Calculations on a free pair of neutral silicon and cobalt atoms (lowest state found, classical two-body scattering using the repulsive portion of V(R), COM collision energy) with scalar-relativistic PBE0 (remark: not checked against measurements) yield a transport cross-section σtr at E = 100 eV of 2.82 Å², a transport cross-section σtr at E = 300 eV of 1.72 Å², a transport cross-section σtr at E = 1000 eV of 0.849 Å² and a transport cross-section σtr at E = 3000 eV of 0.391 Å².
With scalar-relativistic CCSD(T), we obtain for a free pair of neutral chlorine and potassium atoms (lowest state found, classical two-body scattering using the repulsive portion of V(R), COM collision energy) (remark: not checked against measurements) a transport cross-section σtr at E = 100 eV of 3.55 Å², a transport cross-section σtr at E = 300 eV of 2.02 Å², a transport cross-section σtr at E = 1000 eV of 0.885 Å² and a transport cross-section σtr at E = 3000 eV of 0.382 Å².